DFT results

Formula, Case, Functional, Maximum dynamically screened moment of a d shell in the paramagnetic state [Bohr magnetons], Largest instantaneous d-shell magnetic moment [Bohr magnetons]
L10 CoPt, "lithium substitutional on platinum (Li_Pt), 1 out of 16", PBEsol+DMFT, 1.450, 1.855